Ge dangling bond bonded to two Si atoms and one Ge atom near the interface between SiO2 and fully relaxed Si0.5Ge0.5(001), 1.4 Å into the Si0.5Ge0.5 from interface 1, total charge +1, reaction: Ge-H + H on an anion → bare Ge + H2
functional: HISS
remark: one path at one site in one model; the reactants have a lower arrangement; the same calculation in HSE06 missed its lab check
energy of the reaction's starting state measured from an isolated uncharged dangling bond, H2 in vacuum and a hole at the Si0.5Ge0.5 valence-band top: 0.17 eV

threefold-coordinated Si with back bonds to one Ge, one O and one Si near the interface of HfO2/SiO2 on Si-strained Si0.5Ge0.5(001), 0.7 Å into the Si0.5Ge0.5 from interface 1, the upper (001) face of Si0.5Ge0.5 against SiO2, total charge +1, reaction: Si-H + H in a bond of the channel → bare Si + H2
functional: HSE06
remark: one path at one site in one model; this method missed its lab check
energy of the reaction's starting state measured from an isolated uncharged dangling bond, H2 in vacuum and a hole at the Si0.5Ge0.5 valence-band top: 0.03 eV
ETS relative to isolated DB⁰ + H2(g) + h⁺ at the Si0.5Ge0.5 VBM: 0.85 eV
final-state energy relative to the isolated neutral dangling bond, gas-phase H2 and a hole at the Si0.5Ge0.5 VBM: 0.12 eV